Calculations on Li on Al's site in InAl3As4 [P-43m] (an ordered alloy) with DD-RSH-CAM yield a shortest Li–As bond length, q = 0 of 2.51 Å, an off-centre displacement of the Li atom at charge 0 of 0.01 Å, a shortest Li–As bond length, q = -1 of 2.44 Å, an off-centre displacement of the Li atom at charge -1 of 0.07 Å, a shortest Li–As bond length, q = -2 of 2.47 Å and an off-centre displacement of the Li atom at charge -2 of 0.01 Å.